Calculated properties

formula & symmetry & case & theory & remark & result \\
\hline
ZrNCl & R-3m, No. 166 & 2D sheet, number of layers: 2 & LDA & - & harmonic average of the effective mass of holes over crystal directions 1.358 m₀ \\
In3Al2P2As3 & Cm & - & r²SCAN & - & harmonic average of the effective mass of holes over crystal directions 0.207 m₀ \\
In2Al2P3As & Amm2 & - & PBEsol & - & harmonic average of the effective mass of holes over crystal directions 0.221 m₀; frequency of the highest optical mode at Γ in the computed cell 410.0 cm⁻¹ \\
CrBr$_{3}$ & R-3, No. 148 & 2D sheet, number of layers: 2 & rev-vdW-DF2 & - & harmonic average of the effective mass of holes over crystal directions 2.556 m₀; maximum spin magnetic moment on a single atom 2.905 Bohr magnetons \\
In3GaS4 & Pm & - & PBE+D3(BJ) & - & harmonic average of the effective mass of holes over crystal directions 0.278 m₀; G$_{Hill}$ 17.92 GPa; E$_{Hill}$ 44.96 GPa; frequency of the highest optical mode at Γ in the computed cell 325.3 cm⁻¹ \\
Tl$_{3}$TaSe$_{4}$ & I-43m, No. 217 & - & r²SCAN & doubtful & harmonic average of the effective mass of holes over crystal directions 0.832 m₀ \\
Mg$_{2}$Cd$_{3}$HgTe$_{6}$ & C2, No. 5 & - & PBE+D3 & - & harmonic average of the effective mass of holes over crystal directions 0.227 m₀; formation energy referenced to the I-4m2 phases of MgHg$_{2}$Te$_{3}$ and MgCd$_{2}$Te$_{3}$ -0.241 meV atom⁻¹ \\
ordered Cs$_{1.5}$K$_{0.5}$AgBi & Pm, No. 6 & - & PBE & - & harmonic average of the effective mass of holes over crystal directions 2.740 m₀; formation energy referenced to the Cmcm phases of K$_{2}$AgBi and Cs$_{2}$AgBi 8.852 meV atom⁻¹ \\
Rb$_{2}$N$_{2}$O$_{3}$SeS$_{2}$ & Pm, No. 6 & - & AM05 & doubtful & harmonic average of the effective mass of holes over crystal directions 2.262 m₀ \\
ordered Sr$_{0.5}$Ca$_{0.5}$SnO$_{3}$ & Fm-3m, No. 225 & - & TASK & doubtful & harmonic average of the effective mass of holes over crystal directions 0.920 m₀ \\
ordered BiSbSe$_{1.5}$S$_{0.5}$Te & Pm, No. 6 & - & PBE+D3(BJ) & doubtful & harmonic average of the effective mass of holes over crystal directions 0.171 m₀ \\
Al$_{6}$GaBP$_{8}$ & F-43m, No. 216 & - & PBEsol & - & harmonic average of the effective mass of holes over crystal directions 0.329 m₀; G$_{Hill}$ 51.77 GPa; E$_{Hill}$ 130.7 GPa; frequency of the highest optical mode at Γ in the computed cell 529.6 cm⁻¹; formation energy referenced to the P-43m phases of Al$_{3}$GaP$_{4}$ and Al$_{3}$BP$_{4}$ 21.94 meV atom⁻¹; Poisson's ratio (Voigt–Reuss–Hill average) 0.262 \\
Ga$_{2}$AlAs$_{3}$ & Pm, No. 6 & - & PBE+D3 & - & harmonic average of the effective mass of holes over crystal directions 0.131 m₀ \\
ordered In$_{0.5}$GaAl$_{0.5}$O$_{3}$ & R3, No. 146 & - & AM05 & doubtful & harmonic average of the effective mass of holes over crystal directions 1.633 m₀ \\
Li$_{2}$Ag$_{2}$SO & Immm, No. 71 & - & r²SCAN & - & harmonic average of the effective mass of holes over crystal directions 0.875 m₀; G$_{Hill}$ 8.38 GPa; E$_{Hill}$ 23.85 GPa; frequency of the highest optical mode at Γ in the computed cell 572.5 cm⁻¹; formation energy referenced to the I4/mmm phases of LiAgO and LiAgS 17.93 meV atom⁻¹; Poisson's ratio (Voigt–Reuss–Hill average) 0.422 \\
Zn4SeS2Te & Amm2 & - & optB88-vdW & - & harmonic average of the effective mass of holes over crystal directions 0.266 m₀; formation energy referenced to the Amm2 phases of Zn$_{4}$Se$_{3}$Te and Zn$_{4}$S$_{3}$Te 0.576 meV atom⁻¹ \\
Ge2SSe & Pmc21 & sheet, 2 layers & rVV10 & - & harmonic average of the effective mass of holes over crystal directions 0.587 m₀ \\
In2GaSc2AlN6 & Cm & - & PBE & doubtful & harmonic average of the effective mass of holes over crystal directions 1.742 m₀ \\
GeSb$_{2}$Se$_{4}$ & R3m, No. 160 & - & rev-vdW-DF2 & doubtful: the gap is so narrow that the bands may be inverted & harmonic average of the effective mass of holes over crystal directions 0.148 m₀ \\
NaBiF4 & R-3m & - & PBE & doubtful & harmonic average of the effective mass of holes over crystal directions 3.528 m₀ \\
InAlMgO$_{4}$ & R3m, No. 160 & - & r²SCAN & doubtful & harmonic average of the effective mass of holes over crystal directions 2.553 m₀ \\
ordered InSe$_{0.75}$S$_{0.25}$ & P2$_{1}$, No. 4 & - & PBEsol+D3 & doubtful: the gap is so narrow that the bands may be inverted & harmonic average of the effective mass of holes over crystal directions 0.233 m₀ \\
CdCl$_{2}$ & R-3m, No. 166 & 2D sheet, number of layers: 2 & r2SCAN+D3(BJ) & doubtful & harmonic average of the effective mass of holes over crystal directions 1.162 m₀ \\
W$_{3}$S$_{4}$Se$_{2}$ & Cm, No. 8 & 2D sheet, number of layers: 2 & PBE+D3(BJ) & - & harmonic average of the effective mass of holes over crystal directions 0.971 m₀ \\